TaMn2Ga (Fm-3m, No. 225) by PBEsol+DMFT → largest lasting magnetic moment of any d shell in the paramagnetic regime 1.334 μ_B, largest instantaneous d-shell magnetic moment 2.354 μ_B
Ca2Zn3GaGe4 (P-4m2, No. 115), neutral Zn vacancy defect (Vac_Zn) (5-fold site), 30-atom cell by optPBE-vdW → density of states within about 0.4 eV of the Fermi energy 0.288 states/eV per atom
CoCuAl2(110) surface (Fm-3m, No. 225), 6.1 Å film by r2SCAN → surface energy 1.60 J/m^2
Pd5Zn(10-10) surface (P-62m, No. 189), 8.2 Å film by r2SCAN → density of states within about 0.2 eV of the Fermi energy 1.553 states/eV per atom
CsTiTe2 (C2/c, No. 15), neutral Cs self-interstitial (Cs_i), 32-atom cell by PBEsol → computed energy gap between occupied and unoccupied states 0.000 eV
TiTaSn4 (I4/mcm), V substituting for Ta, 1 in 4 by WC (remark: doubtful: it includes the strain energy of another functional's geometry) → substitution energy -0.09 eV
wolframite-type ScNbO4 (P2/c), Na substituting for Sc, 1 in 4 by SevenNet-0 (machine-learned potential) (remark: doubtful) → substitution energy 8.46 eV
TaNb4Ti2C7 (R-3m, No. 166) by r2SCAN → heat of formation -0.81 eV/atom
TaMoS4 (P-6m2, No. 187), I on the S site (I_S) (next to 3 Mo), 1 in 16 by rev-vdW-DF2 → density of states within about 0.4 eV of the Fermi energy 0.399 states/eV per atom
BaPd2Bi3 (R-3m, No. 166), neutral Bi self-interstitial (Bi_i), 24-atom cell, from the pure elements by HSE06 (remark: doubtful: it includes the strain energy of another functional's geometry) → E_f 0.48 eV
Ag2H2OFI (P21) by BLYP+D3(BJ) → computed largest E_g near the Fermi energy 1.309 eV, computed energy gap between occupied and unoccupied states 1.309 eV
Mg2TiAu3(101) surface (P4/mmm, No. 123), 9.1 Å film by r²SCAN+D3(BJ)-ATM → work function Φ 3.86 eV